Relaxed structures from a DFT study of Zn on Hf's site near the interface of amorphous HfO2 on amorphous InGaZn4O7

They can include metastable forms and reference structures, such as a clean host or a free molecule. Learned potentials proposed many of the starting structures, and made any amorphous part.

A periodic cell (Ga22Hf79In22O314Zn89, charge -2), relaxed in HSE06:
526
Lattice="11 11 0 -11 11 0 0 0 26.5684" pbc="T T T"
O 4.359 8.584 0.137
O -6.593 8.692 0.078
In 1.295 2.697 0.414
O 2.977 6.475 0.612
O 0.002 7.193 0.637
O 2.972 17.53 0.617
O -0.04 18.14 0.561
O -4.223 9.008 0.94
In 1.421 13.574 0.86
O -1.256 20.534 0.921
O 6.735 8.936 0.956
O -1.265 9.534 0.963
Zn 0.173 10.839 1.052
Zn -3.645 18.105 1.124
Zn -3.666 7.149 1.179
Zn -10.738 10.768 1.191
O -4.809 5.559 1.279
O -4.827 16.561 1.34
O 1.456 4.517 1.404
Zn -8.101 8.409 1.413
Zn 2.83 8.363 1.408
Zn 5.917 12.743 1.351
Zn -5.024 12.85 1.444
O 1.332 15.548 1.45
O 1.83 9.955 1.536
In 7.964 10.492 1.543
O -5.774 11.039 1.526
O 5.109 10.965 1.535
In -2.997 10.536 1.612
O -9.106 9.943 1.739
O -0.181 1.636 1.907
Zn 4.421 17.008 1.908
Zn 4.406 6.044 1.958
O -0.146 12.625 2.032
Zn -7.655 11.197 2.073
Zn 3.283 11.074 2.175
O -8.424 12.969 2.24
Zn -0.813 18.931 2.195
Zn -0.815 7.962 2.254
O 7.771 12.419 2.273
O -3.171 12.455 2.335
O 5.302 14.256 2.394
Zn 5.513 9.147 2.512
Zn -5.471 9.253 2.527
O 2.592 12.884 2.475
Ga -1.726 2.348 2.699
O -2.163 4.109 2.687
Zn -4.136 4.325 2.677
O -5.535 14.226 2.672
O -2.089 15.151 2.71
Zn -4.069 15.424 2.729
O -2.567 7.262 2.82
O -6.691 7.817 2.808
Ga -1.695 13.392 2.796
O -2.548 18.254 2.804
O 4.194 7.82 2.879
Zn 1.466 5.169 3.155
Zn 1.493 16.204 3.213
Zn 0.997 1.891 3.51
O 3.455 5.422 3.602
O -3.928 9.99 3.607
O 7.044 9.953 3.575
In -7.318 14.203 3.604
O 3.484 16.462 3.609
O 0.107 6.48 3.691
Zn 0.987 12.87 3.738
In 3.74 14.222 3.692
O 0.132 17.513 3.69
O -6.971 10.575 3.942
O -0.705 20.178 3.939
O -0.74 9.155 3.984
O 3.954 10.62 4.047
In -1.992 5.686 4.118
In -1.947 16.726 4.149
O -1.052 1.88 4.441
O 1.698 3.518 4.378
Zn 8.228 8.691 4.43
Zn 5.775 11.212 4.383
Zn -5.214 11.289 4.396
O 1.741 14.561 4.431
Zn -2.796 8.676 4.455
O -1.034 12.888 4.521
Ga 3.723 18.136 4.487
O -3.975 4.896 4.587
Ga 3.611 7.043 4.593
O 2.177 8.349 4.618
O 2.24 19.342 4.621
Zn -0.855 10.947 4.745
Zn 10.165 10.965 4.703
O -3.898 15.896 4.656
Ga 0.404 7.916 4.814
Ga 0.443 18.959 4.788
O -9.686 11.354 5.026
O -6.061 13.09 5.03
O 5.035 13.113 4.995
Ga -8.238 10.072 5.108
O 1.259 11.31 5.108
Ga 2.717 10.031 5.19
Zn -4.727 14.397 5.454
Zn 6.376 14.385 5.524
O -2.745 7.182 5.687
O -5.945 7.426 5.697
O 5.029 7.395 5.709
O -2.728 18.216 5.684
O -0.994 4.95 5.85
Zn 1.026 4.675 5.854
Zn 1.013 15.662 5.931
O -0.98 15.957 5.878
Zn -1.433 3.036 6.046
Zn -4.498 6.158 6.088
O -2.102 10.447 6.136
O 8.906 10.448 6.098
Zn -1.465 14.067 6.111
Zn -4.483 17.17 6.093
O 2.347 6.072 6.244
O -4.984 10.894 6.382
O 5.99 10.853 6.381
O 2.272 17.032 6.421
Ga 1.202 1.375 6.585
O 0.07 7.918 6.612
O 0.059 18.944 6.577
Ga 1.186 12.336 6.671
Zn 4.67 12.328 6.736
O -3.258 13.446 6.744
O 7.766 13.425 6.728
Zn -5.662 9.031 6.769
Zn 5.306 8.968 6.826
O -7.645 9.649 6.838
Zn -6.353 12.328 6.771
O 0.451 3.002 6.896
O 3.267 9.502 6.907
Ga 7.667 11.509 6.933
O 0.441 13.969 6.935
O -5.653 15.526 6.9
O 5.363 15.535 6.911
Ga -3.324 11.542 6.956
In -1.553 6.552 7.326
In -1.549 17.581 7.328
Zn -0.84 9.562 7.364
O 2.864 12.129 7.4
O -8.168 12.21 7.424
Zn -0.824 20.585 7.352
Zn 3.692 5.319 7.467
Zn 3.688 16.284 7.5
Zn 2 7.656 7.565
Zn 1.879 18.551 7.649
O 0.152 0.301 7.674
O 0.145 11.256 7.737
O -3.371 5.531 8.018
O -3.376 16.547 7.993
O 6.28 8.344 8.415
O -4.681 8.363 8.369
Ga -8.337 10.48 8.438
In -4.42 14.679 8.413
In 6.58 14.668 8.447
Ga 2.667 10.451 8.499
O -5.767 13.048 8.508
O 5.252 13.024 8.486
Zn 0.634 3.9 8.69
O -0.335 5.58 8.741
O -1.647 8.394 8.745
O 7.69 11.257 8.74
Zn 0.649 14.892 8.724
O -0.301 16.592 8.716
O -1.607 19.416 8.747
O 3.497 6.881 8.781
O -3.308 11.276 8.763
O 1.475 20.09 8.816
O 2.587 4.169 8.929
O 1.479 9.069 8.892
O 2.614 15.131 8.926
O 3.495 17.895 8.892
Zn 3.339 13.347 9.212
Zn -7.695 13.374 9.205
Ga 0.256 0.942 9.406
Zn -6.38 8.367 9.489
Ga 0.257 11.915 9.462
In -4.258 6.465 9.637
O 4.196 10.247 9.633
O -6.816 10.267 9.591
Zn 5.753 11.527 9.608
Zn -5.272 11.553 9.604
In -4.27 17.502 9.606
Zn 4.565 8.312 9.675
O -0.309 2.604 9.798
In -3.334 9.356 9.814
In 7.708 9.352 9.821
O -8.956 11.768 9.828
O 2.06 11.786 9.829
O -0.314 13.585 9.801
O 5.369 15.89 10.044
O -5.647 15.947 10.065
In -0.118 8.926 10.252
In -0.048 19.98 10.293
In 3.302 5.554 10.439
O -0.88 10.865 10.389
O 10.122 10.92 10.376
Zn -2.771 12.367 10.442
Zn 8.289 12.351 10.434
O -3.654 14.141 10.395
O 7.39 14.12 10.411
Ga -0.709 16.954 10.447
Ga -0.732 5.912 10.475
In 3.321 16.502 10.463
O -2.553 17.141 10.846
O -2.571 6.103 10.905
O -4.945 7.985 10.872
O 6.219 8.052 10.924
O -6.955 13.133 11.048
O 4.098 13.092 11.041
O 0.553 18.148 11.022
O 0.466 7.15 11.092
O -4.126 10.998 11.092
O 6.934 11.011 11.096
Zn 5.594 14.342 11.379
Zn -5.454 14.387 11.372
O -2.097 8.87 11.488
In -7.677 11 11.532
O -2 19.893 11.485
O 3.731 7.33 11.592
In 3.347 11.005 11.553
Zn -2.573 15.295 11.591
Zn -2.559 4.254 11.663
O -0.541 4.553 11.721
O -0.57 15.572 11.679
Zn -0.238 2.612 11.762
Zn -0.251 13.641 11.758
O -9.41 9.812 11.915
O 1.596 9.89 11.972
Zn 2.012 8.024 12.128
O 2.303 15.602 12.063
O 3.719 17.899 12.087
O 2.414 4.733 12.168
Zn -1.564 10.618 12.241
Zn 2.062 18.961 12.156
Zn 9.445 10.634 12.265
O -1.93 12.596 12.277
O 9.087 12.606 12.329
Zn -8.263 13.72 12.399
Zn 2.75 13.678 12.391
Zn -2.719 18.419 12.505
Zn -2.678 7.382 12.573
Ga -5.833 7.942 12.607
Ga 5.166 8.018 12.592
O -6.299 9.727 12.56
O 4.768 9.824 12.631
Zn -4.654 10.79 12.946
O 1.014 12.847 12.938
O 1.037 1.854 12.954
Zn 6.44 10.819 12.962
Zn 0.552 5.474 13.102
Zn 0.571 16.438 13.051
O -5.865 15.013 13.208
O 5.156 15.021 13.172
O -4.437 7.023 13.432
O 6.533 7.033 13.398
O -7.241 11.922 13.453
O 3.689 11.98 13.465
O -2.83 15.1 13.504
O -2.812 4.098 13.578
Zn 3.486 16.12 13.61
O 1.449 7.141 13.746
Zn -9.946 10.862 13.694
Zn 1.048 10.86 13.702
O 1.389 18.109 13.746
Zn 3.47 4.978 13.847
O -4.463 12.618 13.799
O 6.546 12.638 13.805
Ga -2.741 13.279 13.846
O -1.473 17.671 13.847
O -1.425 6.638 13.908
O -0.802 9.951 13.874
Ga 8.282 13.273 13.917
Zn -4.503 16.103 13.943
O -0.786 20.97 13.906
Zn -4.501 5.084 14.005
Zn -0.24 8.11 14.343
O -3.844 9.6 14.287
O 7.231 9.591 14.281
Zn -0.261 19.103 14.337
O 2.932 3.135 14.408
O 2.94 14.225 14.384
O -0.081 4.267 14.639
O 4.501 8.135 14.617
Zn -6.926 10.246 14.6
Zn 4.073 10.291 14.596
O -0.082 15.251 14.584
O -6.466 8.193 14.697
Hf -6.195 13.212 14.714
Hf 4.797 13.264 14.676
O -8.81 9.697 14.861
O 2.208 9.728 14.918
Hf 1.116 13.672 14.94
Hf 1.102 2.675 15.021
O -1.694 12.514 15.147
O 9.312 12.529 15.238
Hf -1.734 16.251 15.291
Hf -1.73 5.23 15.391
Hf 2.591 7.714 15.421
Hf -2.264 10.327 15.372
Hf 8.788 10.307 15.438
O 3.109 16.752 15.426
Hf 2.571 18.696 15.408
Hf -4.496 7.85 15.548
Hf 6.552 7.855 15.503
O 3.044 5.747 15.566
O -3.727 5.907 15.636
O -10.021 11.821 15.555
O 0.961 11.836 15.575
O -3.737 16.889 15.579
O -6.233 11.67 16.031
O 4.762 11.697 16.003
O 5.089 14.776 16.04
O -2.533 8.35 16.115
O -5.956 14.752 16.083
O 0.651 18.88 16.134
O -2.872 3.742 16.236
O 0.644 7.929 16.15
O -2.829 14.741 16.165
O -2.525 19.342 16.151
O -0.752 9.984 16.608
O 7.528 11.437 16.569
O -3.457 11.463 16.554
O 1.798 14.272 16.746
O -0.699 20.945 16.676
O 1.802 3.327 16.798
O 5.841 9.115 16.931
Hf -9.651 10.26 16.865
Hf 1.302 10.254 16.864
O -5.602 6.602 17.029
O 5.416 6.571 16.994
O -5.123 9.111 17.033
O -1.211 17.002 17.047
O -8.054 8.776 17.132
Hf 3.337 15.605 17.106
O -1.192 6.018 17.164
O 2.918 8.726 17.196
Hf -2.256 13.079 17.186
Hf 3.377 4.628 17.274
Hf 8.675 13.073 17.304
Hf -4.42 4.745 17.415
Hf -4.393 15.713 17.358
Hf -0.915 8.033 17.466
Hf -0.831 18.972 17.524
Hf -5.151 11.076 17.693
Hf 5.825 11.081 17.65
O -0.815 3.459 17.991
O -9.074 11.722 18.037
O -0.757 14.497 18.004
O 1.932 11.678 18.063
Hf -6.531 7.948 18.195
Hf 4.521 7.899 18.176
O -0.861 0.999 18.277
O -0.87 12.014 18.286
O -3.733 13.85 18.295
O 2.937 17.23 18.273
O 7.28 13.994 18.448
Hf 0.885 2.315 18.528
O 3.073 6.258 18.49
Hf 0.887 13.283 18.476
O 4.846 15.279 18.465
O 0.316 9.375 18.634
O -6.048 15.297 18.55
O 0.562 20.231 18.606
O -3.292 16.812 18.7
O -3.34 5.849 18.816
O -2.259 8.635 18.932
O 4.795 9.837 18.959
O -6.315 9.912 18.978
O -3.514 11.247 19.023
O 7.506 11.457 19.026
O -2.18 19.718 18.97
O 2.423 3.792 19.134
O 4.996 12.447 19.114
O 2.286 14.784 19.069
Hf -1.423 16.105 19.14
Hf -1.454 5.008 19.245
O -5.863 12.506 19.22
O 0.141 17.681 19.163
O 0.402 6.88 19.413
Hf -1.647 10.584 19.565
Hf 9.312 10.708 19.621
O 5.65 7.423 19.864
O -5.382 7.461 19.85
Hf 4.152 14.175 20.017
Hf 1.81 16.649 20.014
Hf 1.827 5.583 20.228
Hf -6.796 14.272 20.165
Hf -3.338 7.61 20.288
Hf 7.683 7.718 20.319
Hf -3.768 12.994 20.282
O -2.309 14.601 20.341
O 0.638 1.815 20.435
O 0.132 4.414 20.41
Hf 1.044 8.682 20.38
Hf 1.139 19.886 20.431
O -2.277 3.671 20.547
Hf 4.358 10.942 20.527
O 0.638 12.983 20.5
Hf 7.253 13.06 20.474
O 2.408 10.229 20.573
Hf -6.623 11.045 20.576
O 2.757 18.559 20.572
O -8.578 10.38 20.665
O -0.039 15.669 20.729
O -2.013 12.092 20.844
O -1.894 6.413 20.897
O 9.046 12.227 20.945
O -2.038 17.387 20.935
O 2.652 7.483 20.977
O -0.126 10.303 21.032
O 5.846 14.501 21.026
O -0.185 21.303 20.999
O -5.026 14.443 21.088
O 3.363 15.79 21.065
O 3.315 12.618 21.159
O -7.636 12.723 21.162
O -2.658 9.46 21.316
O 8.3 9.586 21.308
O 3.418 4.776 21.401
O 6.137 11.512 21.39
O -4.799 11.566 21.444
Hf -0.99 13.718 21.566
Hf -0.711 2.824 21.665
Hf 4.729 7.376 21.733
Hf -6.366 7.504 21.673
Hf 1.578 11.66 21.797
O 4.736 9.432 21.861
O -6.226 9.536 21.9
Hf -9.402 11.806 21.973
O -0.039 18.951 22.036
O -0.014 7.964 22.094
O -4.334 7.894 22.205
O 6.747 8.007 22.187
O 1.459 16.977 22.309
O 1.223 5.74 22.413
Hf -0.746 16.886 22.427
O 1.313 2.914 22.584
Hf -4.325 10.036 22.646
O 5.142 16.779 22.585
O 5.839 5.894 22.65
O 7.453 13.453 22.738
O -3.092 13.55 22.674
Hf -1.089 6.189 22.755
Hf 9.812 9.928 22.8
Hf 6.572 10.072 22.753
Hf -1 9.833 22.871
O -0.124 12.154 22.933
Hf 6.47 15.2 22.922
O -0.269 0.94 22.98
O -9.511 9.733 23.025
O 1.468 9.703 23.044
Hf -4.507 15.043 22.974
O -1.017 4.222 23.13
O 1.876 14.278 23.091
Hf 3.089 15.744 23.073
O -3.109 5.715 23.182
O -0.61 14.927 23.172
Hf 2.533 4.207 23.319
O 3.696 7.484 23.441
O -7.45 7.648 23.41
Hf 1.661 7.558 23.388
O -6.42 14.434 23.526
O -2.622 16.505 23.484
Hf 1.505 18.724 23.472
O -2.645 10.822 23.571
O 8.207 10.964 23.633
O -2.005 8.089 23.737
O -8.239 11.827 23.663
O 4.659 14.451 23.674
O 2.368 11.935 23.756
O -2.14 19.309 23.81
Hf -3.835 18.083 24.102
O 5.602 11.467 24.178
Hf -3.889 7.212 24.264
O -5.176 11.641 24.275
O 6.058 8.847 24.529
O -4.84 9.007 24.499
Hf 0.605 13.48 24.475
O -0.029 17.763 24.515
O -0.001 6.767 24.597
Hf -3.17 12.494 24.62
O 2.422 5.773 24.735
Hf 7.326 12.643 24.722
O -0.304 9.773 24.848
Hf 3.981 12.852 24.792
Zn -1.819 15.139 24.832
O 2.5 16.777 24.787
O -0.324 20.86 24.809
Zn -0.606 0.889 24.907
O -3.69 3.819 24.879
Hf -6.83 12.913 24.859
O -3.818 14.549 24.942
Zn -1.608 3.834 24.968
Hf 1.798 10.385 25.002
Hf -9.014 10.48 24.954
O -1.405 13.15 25.094
O 2.563 3.112 25.224
O -5.404 6.204 25.241
O 5.655 6.105 25.268
O 2.099 8.384 25.264
O 2.056 19.477 25.342
Hf 3.959 7.136 25.445
Hf -7.103 7.254 25.43
O -1.902 2.004 25.541
Hf -1.066 8.153 25.742
O 2.511 13.881 25.697
O 0.087 15.113 25.727
Hf -1.135 19.161 25.661
O 3.612 11.018 25.778
O -0.005 4.16 25.946
O -7.284 11.091 25.861
O -2.773 18.061 25.942
O -2.777 7.132 25.982
Hf 5.493 10.133 26.06
Hf -5.376 10.266 26.087
O -10.053 11.783 26.128
O 0.842 11.913 26.056
O 5.507 13.441 26.088
Zn 6.048 15.436 26.216
O 7.172 11.268 26.307
O -3.621 11.409 26.329
Zn -5.046 15.412 26.269
Hf 1.113 5.739 26.367
O -5.845 13.643 26.436
Hf 1.121 16.709 26.36
